First-principles data

When selenium on the iodine site in a sheet of TlCaTeI (1/9 substitution) is calculated with r2SCAN+D3(BJ) (remark: doubtful), the electron affinity (EA) is 5.78 eV. We ran DFT-r2SCAN on a neutral aluminum-on-scandium antisite in AlZn₂Au₄Sc in R-3m (supercell size: 32 atoms) and found that its density of states N(E) averaged over approximately EF ± 0.4 eV is 0.318 states/eV per atom. We ran rev-vdW-DF2 on Pb₃O₄ in P2₁/c (remark: doubtful) and found that its hole effective mass (harmonic mean over directions) is 2.850 mₑ. We ran mBEEF on a neutral iron-on-nickel antisite (site 2 of 2) in Ni₆RhFe in P-6m2 (24-atom cell, μi = μi(pure element)) (remark: doubtful: it includes the strain energy of another functional's geometry) and found that its formation energy is -0.15 eV. When titanium on the yttrium site (3-fold site) in InY₃N₂ in P6₃/mmc (1/18 substitution) is calculated with r2SCAN+SOC (remark: doubtful: it includes the strain energy of another functional's geometry), the energy of substitution is 0.56 eV. We ran DFT-HSE06 on a neutral aluminum-on-gold antisite in AlAu₂Zr₃ in I4₁/amd (supercell size: 48 atoms) and found that its calculated HOMO-LUMO energy gap ΔEHL is 0.000 eV. We ran r2SCAN+rVV10 on the (110) surface of Zr5C2N3 in I4/mmm (6.9 Å film) and found that its surface energy γ is 1.87 J/m². We ran vdW-DF-C09 on the (110) facet of ZnCaBaAs₂ in Cmc2₁ (16.7 Å thick) (remark: doubtful: it includes the strain energy of another functional's geometry) and found that its surface energy γ is 1.16 J/m². When tin on the niobium site (site 5 of 5) in Co₇Nb₅Ta in R3m (20% Sn doping) is calculated with DFT-PBEsol, the density of states N(E) averaged over approximately EF ± 0.4 eV is 1.309 states/eV per atom, the spin polarization near EF is -8.92 %, the M_tot per cell is 1.398 μ_B and the maximum spin magnetic moment on a single atom is 0.450 μ_B. We ran SevenNet-l3i5 (machine-learned potential) on TlCuTe₂ in Fdd2 and found that its average volume per atom is 32.2 A^3/atom. When Pb6Se5Te in P-3m1 is calculated with PET-OMAD-S (machine-learned potential) (remark: without LO-TO splitting), the highest Γ-point phonon frequency is 145 cm⁻¹. When the (100) facet of RbFr₄Br₅ in Immm (5.1 Å thick) is calculated with DFT-HSE06, the valence band maximum below the vacuum level is 6.20 eV.